Simulation summary

## orthorhombic MgGeN2 (space group Pna21), (010) surface, 16.6 Å film
PET-OMAD-S (machine-learned potential) results
specific surface energy: 1.77 J/m²